DFT results

ordered LaNi₂In₀.₅Ga₀.₅ (space group P3̄m1) / r²SCAN / V/N 19.2 A^3/atom
Sc₂PtZn (space group P4/mmm) / r²SCAN / Zn quadrupolar coupling magnitude 6.90 MHz / Zn NQR frequency ν_NQR (highest line) 2.07 MHz